Formula & System & Functional & Remark & Result \\
\hline
a-In–Ga–Zn–O with cation ratio In:Ga:Zn = 2:2:1 & In atom (bonded to 5 O at 2.07 to 2.36 Å), defect-free, quenched sample 2 & LAK on r2SCAN geometries & such values missed their lab check, which had only other elements; a learned potential made the glass & indium-115 quadrupolar coupling C_Q 325 MHz \\
amorphous In-Ga-Zn oxide (In:Ga:Zn = 5:1:3) & In atom (bonded to 5 O; to 6 O without the defect; 2.36 Å from the defect) at an O vacancy holding two H (charge 0; as two H on metals; the missing O was bonded to 3 In and 1 Ga; nearest metals Ga at 1.9 Å, In at 2.3 Å, In at 2.3 Å, In at 2.4 Å and In at 3.5 Å) & LAK on r2SCAN geometries & such values missed their lab check, which had only other elements; a learned potential made the glass & indium-115 quadrupolar coupling C_Q 155 MHz \\
amorphous In-Ga-Zn oxide (In:Ga:Zn = 4:2:3) & In atom (bonded to 6 O; to 5 O without the defect; 3.20 Å from the defect) at interstitial H (charge -1; as H on metal; nearest metals Zn at 1.7 Å, Zn at 1.8 Å, In at 2.4 Å, In at 3.2 Å and Ga at 3.2 Å) & HSE06 on r2SCAN geometries & such values missed their lab check, which had only other elements; a learned potential made the glass; usually not the lowest form at this charge; includes a lasting rearrangement of the glass & indium-115 quadrupolar coupling C_Q -235 MHz \\
a-InZnO (In:Zn = 1:3) & In atom (bonded to 5 O; 3.69 Å from the defect) (the lower in coupling of 2 such) at an O vacancy holding one H (charge -1; as H on metal; the missing O was bonded to 1 In and 3 Zn; nearest metals Zn at 1.5 Å, Zn at 1.7 Å, Zn at 1.8 Å, Zn at 2.6 Å and Zn at 2.9 Å) & LAK on r2SCAN geometries & such values missed their lab check, which had only other elements; a learned potential made the glass; metals trap two of the electrons, and in HSE06 such forms are almost never as stable as charge +1 & indium-115 quadrupolar coupling C_Q -287 MHz \\
a-InGaZnO$_{4}$ obtained at a quenching rate of 270 K ps⁻¹ & In atom (bonded to 5 O; to 6 O without the defect; 2.62 Å from the defect) at an O vacancy (charge +2; the missing O was bonded to 1 In, 1 Ga and 1 Zn; nearest metals In at 2.6 Å, Zn at 2.7 Å, Zn at 2.8 Å, Ga at 2.9 Å and In at 3.1 Å) & r²SCAN & such values missed their lab check, which had only other elements; a learned potential made the glass; includes a lasting rearrangement of the glass & indium-115 quadrupolar coupling C_Q 304 MHz; η (EFG) 0.40 \\
a-In–Ga–Zn–O with cation ratio In:Ga:Zn = 3:1:1 & In atom (bonded to 6 O; 2.73 Å from the defect) at interstitial H (charge +1; as a hydroxyl; nearest metals In at 2.6 Å, In at 2.7 Å, Zn at 2.9 Å, In at 2.9 Å and In at 3.1 Å) & LAK on r2SCAN geometries & such values missed their lab check, which had only other elements; a learned potential made the glass & indium-115 quadrupolar coupling C_Q -232 MHz \\
a-In–Ga–Zn–O with cation ratio In:Ga:Zn = 3:1:2 & In atom (bonded to 5 O at 2.04 to 2.33 Å), defect-free, quenched sample 3 & HSE06 on r2SCAN geometries & such values missed their lab check, which had only other elements; a learned potential made the glass & indium-115 quadrupolar coupling C_Q -312 MHz \\
a-InGaO (In:Ga = 2:1) & In atom (bonded to 6 O at 2.13 to 2.44 Å), defect-free, quenched sample 1 & r2SCAN with semicore states & such values missed their lab check, which had only other elements; a learned potential made the glass & indium-115 quadrupolar coupling C_Q 214 MHz \\
a-In–Ga–Zn–O with cation ratio In:Ga:Zn = 1:3:2 & In atom (bonded to 5 O at 2.08 to 2.24 Å), defect-free, quenched sample 2 & r2SCAN with semicore states & such values missed their lab check, which had only other elements; a learned potential made the glass & indium-115 quadrupolar coupling C_Q 370 MHz \\
a-In–Ga–Zn–O with cation ratio In:Ga:Zn = 4:1:1 & In atom (bonded to 6 O; 4.00 Å from the defect) at interstitial H (charge -1; as H on metal; nearest metals Zn at 1.6 Å, In at 1.8 Å, In at 3.0 Å, Ga at 3.2 Å and In at 3.2 Å) & HSE06 on r2SCAN geometries & such values missed their lab check, which had only other elements; a learned potential made the glass; usually not the lowest form at this charge & indium-115 quadrupolar coupling C_Q -104 MHz \\
a-In–Ga–Zn–O with cation ratio In:Ga:Zn = 2:3:1 & In atom (bonded to 5 O at 2.07 to 2.28 Å), defect-free, quenched sample 2 & LAK on r2SCAN geometries & such values missed their lab check, which had only other elements; a learned potential made the glass & indium-115 quadrupolar coupling C_Q 232 MHz \\
a-In–Ga–Zn–O with cation ratio In:Ga:Zn = 10:1:1 & In atom (bonded to 6 O at 2.03 to 2.64 Å), defect-free, quenched sample 3 & r²SCAN & such values missed their lab check, which had only other elements; a learned potential made the glass & indium-115 quadrupolar coupling C_Q -273 MHz; η (EFG) 0.72 \\